DFT results

When KSmP4O12 (C2/c) is calculated with r2SCAN, the electron effective mass along b is 0.50 m_0, the m<sub>e</sub>* at 14° from a is 0.53 m_0 and the electron effective mass at 14° from the normal to the ab plane is 0.56 m_0. We ran r2SCAN+rVV10 on AlCsSe<sub>2</sub> (C2/c, no. 15) and found that its electron effective mass at 5° from the normal to the ab plane is 0.24 m_0, its m<sub>e</sub>* at 5° from a is 0.30 m_0 and its electron effective mass along b is 0.33 m_0. When UNiSrSe<sub>3</sub> (Cmcm, no. 63) is calculated with r2SCAN, the electron effective mass along [001] is 2.8 m_0, the electron effective mass along the a axis is 4.0 m_0 and the electron effective mass along b is 43 m_0. When EuH<sub>2</sub>SiO<sub>4</sub> (I-42d, no. 122) is calculated with r2SCAN, the conduction-band effective mass parallel to the ab plane is 0.43 m_0 and the electron effective mass along [001] is 0.47 m_0.